Simulation summary

amorphous InGaZnO4, In atom (bonded to 5 O; to 6 O without the defect; 2.47 Å from the defect) at an O vacancy (charge +2; the missing O was bonded to 1 In, 1 Ga and 1 Zn; nearest metals Ga at 2.3 Å, In at 2.5 Å, Zn at 2.7 Å, Ga at 2.7 Å and Ga at 3.2 Å) by r2SCAN (remark: not checked against measurements; a learned potential made the glass; without the cell's charged background, about 0.2 eV higher per unit of positive charge; with the core hole its sign may differ) → initial-state In 1s core-level shift (CLS) from the mean In binding energy in the defect-free film 0.18 eV, initial-state In 1s core-level binding energy shift relative to the same atom in the defect-free structure 0.40 eV
amorphous indium-gallium oxide (1:1 In:Ga), In atom (bonded to 4 O; 3.37 Å from the defect) at interstitial H (charge -1; as H on metal; nearest metals In at 1.8 Å, Ga at 2.3 Å, Ga at 2.9 Å, In at 3.0 Å and Ga at 3.2 Å) by r2SCAN (remark: not checked against measurements; a learned potential made the glass; usually not the lowest form at this charge; without the cell's charged background, about 0.2 eV higher per unit of positive charge; with the core hole its sign may differ) → initial-state In 1s core-level shift (CLS) from the mean In binding energy in the defect-free film -0.04 eV, initial-state In 1s core-level binding energy shift relative to the same atom in the defect-free structure -0.03 eV
amorphous In-Ga-Zn oxide (In:Ga:Zn = 2:1:3), In atom (bonded to 5 O and 1 H; to 6 O without the defect; 1.95 Å from the defect) at an O vacancy holding one H (charge +1; as H on metal; the missing O was bonded to 2 In and 1 Zn; nearest metals Zn at 1.8 Å, In at 2.0 Å, In at 2.3 Å, In at 3.3 Å and Zn at 3.5 Å) by r2SCAN (remark: not checked against measurements; a learned potential made the glass; without the cell's charged background, about 0.2 eV higher per unit of positive charge; with the core hole its sign may differ) → initial-state In 1s core-level shift (CLS) from the mean In binding energy in the defect-free film 0.36 eV, initial-state In 1s core-level binding energy shift relative to the same atom in the defect-free structure 0.50 eV
amorphous indium-zinc oxide (5:1 In:Zn), In atom (with a share of the trapped electrons; neighbours O at 2.10, 2.13, 2.17 and 2.28 Å; nearest metal In at 2.83 Å; 4.34 Å from the defect) at interstitial H (charge -1; as a hydroxyl; nearest metals In at 2.4 Å, In at 2.7 Å, In at 2.7 Å, In at 2.7 Å and In at 2.8 Å) by r2SCAN (remark: not checked against measurements; a learned potential made the glass; it may ionize in a larger cell; metals trap two of the electrons, and in HSE06 such forms are almost never as stable as charge +1; without the cell's charged background, about 0.2 eV higher per unit of positive charge; with the core hole its sign may differ) → initial-state In 1s core-level shift (CLS) from the mean In binding energy in the defect-free film 0.05 eV, initial-state In 1s core-level binding energy shift relative to the same atom in the defect-free structure -0.17 eV
amorphous In-Ga-Zn oxide (In:Ga:Zn = 2:1:2), In atom (bonded to 6 O; 2.53 Å from the defect) at interstitial H (charge -1; as a hydroxyl; nearest metals Zn at 2.4 Å, In at 2.5 Å, Zn at 2.7 Å, Zn at 2.7 Å and In at 2.9 Å) by r2SCAN (remark: not checked against measurements; a learned potential made the glass; metals trap two of the electrons, and in HSE06 such forms are almost never as stable as charge +1; includes a lasting rearrangement of the glass; without the cell's charged background, about 0.2 eV higher per unit of positive charge; with the core hole its sign may differ) → initial-state In 1s core-level shift (CLS) from the mean In binding energy in the defect-free film 0.59 eV, initial-state In 1s core-level binding energy shift relative to the same atom in the defect-free structure 0.49 eV
amorphous In-Ga-Zn-O (In:Ga:Zn = 1:1:2), In atom (bonded to 5 O; 2.49 Å from the defect) at interstitial H (charge +1; as a hydroxyl; nearest metals In at 2.5 Å, Zn at 2.5 Å, In at 2.7 Å, In at 2.7 Å and Zn at 2.7 Å) by r2SCAN (remark: not checked against measurements; a learned potential made the glass; without the cell's charged background, about 0.2 eV higher per unit of positive charge; with the core hole its sign may differ) → initial-state In 1s core-level shift (CLS) from the mean In binding energy in the defect-free film 0.18 eV, initial-state In 1s core-level binding energy shift relative to the same atom in the defect-free structure 0.31 eV
amorphous In-Ga-Zn-O (In:Ga:Zn = 4:2:3), In atom (bonded to 5 O; to 6 O without the defect; 2.46 Å from the defect) at an O vacancy holding one H (charge +1; as H on metal; the missing O was bonded to 2 In and 2 Ga; nearest metals Ga at 1.8 Å, Ga at 2.1 Å, In at 2.5 Å, In at 2.5 Å and Zn at 3.2 Å) by r2SCAN (remark: not checked against measurements; a learned potential made the glass; without the cell's charged background, about 0.2 eV higher per unit of positive charge; with the core hole its sign may differ) → initial-state In 1s core-level shift (CLS) from the mean In binding energy in the defect-free film -0.13 eV, initial-state In 1s core-level binding energy shift relative to the same atom in the defect-free structure 0.03 eV
amorphous In-Ga-Zn-O (In:Ga:Zn = 2:1:1), In atom (bonded to 5 O; 3.50 Å from the defect) at an O vacancy holding one H (charge +1; as H on metal; the missing O was bonded to 2 In and 2 Zn; nearest metals Zn at 2.0 Å, In at 2.2 Å, In at 2.2 Å, Zn at 2.5 Å and Zn at 3.5 Å) by r2SCAN (remark: not checked against measurements; a learned potential made the glass; without the cell's charged background, about 0.2 eV higher per unit of positive charge; with the core hole its sign may differ) → initial-state In 1s core-level shift (CLS) from the mean In binding energy in the defect-free film 0.42 eV, initial-state In 1s core-level binding energy shift relative to the same atom in the defect-free structure 0.08 eV
amorphous In-Ga-Zn-O (In:Ga:Zn = 3:1:2), In atom (bonded to 5 O; to 6 O without the defect; 2.41 Å from the defect) at interstitial H (charge -1; as a hydroxyl; nearest metals In at 2.3 Å, In at 2.4 Å, In at 2.4 Å, In at 2.8 Å and In at 2.9 Å) by r2SCAN (remark: not checked against measurements; a learned potential made the glass; it may ionize in a larger cell; metals trap two of the electrons, and in HSE06 such forms are almost never as stable as charge +1; without the cell's charged background, about 0.2 eV higher per unit of positive charge; with the core hole its sign may differ) → initial-state In 1s core-level shift (CLS) from the mean In binding energy in the defect-free film -0.10 eV, initial-state In 1s core-level binding energy shift relative to the same atom in the defect-free structure 0.26 eV
amorphous In-Ga-Zn-O (In:Ga:Zn = 10:1:1), In atom (bonded to 5 O; 3.68 Å from the defect) at interstitial H (charge -1; as H on metal; nearest metals In at 1.8 Å, In at 2.0 Å, Ga at 3.2 Å, In at 3.3 Å and Zn at 3.5 Å) by r2SCAN (remark: not checked against measurements; a learned potential made the glass; usually not the lowest form at this charge; without the cell's charged background, about 0.2 eV higher per unit of positive charge; with the core hole its sign may differ) → initial-state In 1s core-level shift (CLS) from the mean In binding energy in the defect-free film 0.20 eV, initial-state In 1s core-level binding energy shift relative to the same atom in the defect-free structure -0.11 eV
amorphous indium-zinc oxide (1:1 In:Zn), In atom (bonded to 4 O and 1 H; to 5 O without the defect; 2.16 Å from the defect) at an O vacancy holding two H (charge +2; as one H on metal and a hydroxyl; the missing O was bonded to 4 In; nearest metals In at 1.9 Å, In at 2.2 Å, In at 2.3 Å, In at 2.3 Å and Zn at 3.5 Å) by r2SCAN (remark: not checked against measurements; a learned potential made the glass; without the cell's charged background, about 0.2 eV higher per unit of positive charge; with the core hole its sign may differ) → initial-state In 1s core-level shift (CLS) from the mean In binding energy in the defect-free film 0.45 eV, initial-state In 1s core-level binding energy shift relative to the same atom in the defect-free structure 0.34 eV
amorphous In-Ga-Zn-O (In:Ga:Zn = 4:1:1), In atom (bonded to 6 O; 3.76 Å from the defect) at an O vacancy holding one H (charge +1; as H on metal; the missing O was bonded to 3 In and 1 Zn; nearest metals Zn at 1.9 Å, In at 2.1 Å, In at 2.2 Å, In at 2.4 Å and In at 3.6 Å) by r2SCAN (remark: not checked against measurements; a learned potential made the glass; without the cell's charged background, about 0.2 eV higher per unit of positive charge; with the core hole its sign may differ) → initial-state In 1s core-level shift (CLS) from the mean In binding energy in the defect-free film 0.61 eV, initial-state In 1s core-level binding energy shift relative to the same atom in the defect-free structure 0.46 eV
amorphous In-Ga-Zn-O (In:Ga:Zn = 3:1:1), In atom (bonded to 6 O; 3.94 Å from the defect) at an O vacancy holding one H (charge -1; as H on metal; the missing O was bonded to 2 In and 2 Zn; nearest metals Ga at 1.6 Å, In at 1.6 Å, Zn at 2.1 Å, Ga at 3.2 Å and Zn at 3.4 Å) by r2SCAN (remark: not checked against measurements; a learned potential made the glass; it may ionize in a larger cell; metals trap two of the electrons, and in HSE06 such forms are almost never as stable as charge +1; without the cell's charged background, about 0.2 eV higher per unit of positive charge; with the core hole its sign may differ) → initial-state In 1s core-level shift (CLS) from the mean In binding energy in the defect-free film -0.13 eV, initial-state In 1s core-level binding energy shift relative to the same atom in the defect-free structure -0.11 eV
amorphous indium-zinc oxide (2:1 In:Zn), In atom (bonded to 6 O; 2.86 Å from the defect) at interstitial H (charge -1; as a hydroxyl; nearest metals Zn at 2.3 Å, Zn at 2.5 Å, In at 2.7 Å, In at 2.9 Å and In at 2.9 Å) by r2SCAN (remark: not checked against measurements; a learned potential made the glass; it may ionize in a larger cell; metals trap two of the electrons, and in HSE06 such forms are almost never as stable as charge +1; includes a lasting rearrangement of the glass; without the cell's charged background, about 0.2 eV higher per unit of positive charge; with the core hole its sign may differ) → initial-state In 1s core-level shift (CLS) from the mean In binding energy in the defect-free film -0.03 eV, initial-state In 1s core-level binding energy shift relative to the same atom in the defect-free structure 0.11 eV
amorphous In-Ga-Zn-O (In:Ga:Zn = 1:3:2), In atom (bonded to 5 O; 2.48 Å from the defect) at an O vacancy (charge 0; the missing O was bonded to 2 In, 1 Ga and 1 Zn; nearest metals In at 1.4 Å, Ga at 1.6 Å, In at 2.5 Å, Zn at 2.6 Å and Ga at 3.7 Å) by r2SCAN (remark: not checked against measurements; a learned potential made the glass; with the core hole its sign may differ) → initial-state In 1s core-level shift (CLS) from the mean In binding energy in the defect-free film 0.76 eV, initial-state In 1s core-level binding energy shift relative to the same atom in the defect-free structure 0.56 eV
amorphous In-Ga-Zn-O (In:Ga:Zn = 1:1:4), In atom (bonded to 6 O; to 5 O without the defect; 3.14 Å from the defect) at an O vacancy (charge +2; the missing O was bonded to 2 Ga and 1 Zn; nearest metals Zn at 2.6 Å, Ga at 3.0 Å, Zn at 3.1 Å, Ga at 3.1 Å and In at 3.1 Å) by r2SCAN (remark: not checked against measurements; a learned potential made the glass; includes a lasting rearrangement of the glass; without the cell's charged background, about 0.2 eV higher per unit of positive charge; with the core hole its sign may differ) → initial-state In 1s core-level shift (CLS) from the mean In binding energy in the defect-free film -0.17 eV, initial-state In 1s core-level binding energy shift relative to the same atom in the defect-free structure 0.12 eV